Calculated properties

Crystal, Symmetry, Functional, Result
Σ3 (441)/(225)[1-10] asymmetric tilt grain boundary in rock-salt TiN, -, r2SCAN meta-GGA, shortest N-N distance 2.57 Å; shortest N-Ti distance 1.96 Å; shortest Ti-Ti distance 2.88 Å
orthorhombic Zr3N4 (trizirconium tetranitride), "Pnma, no. 62", rev-vdW-DF2, shortest N-N distance 2.661 Å; shortest N-Zr distance 2.071 Å; shortest Zr-Zr distance 3.048 Å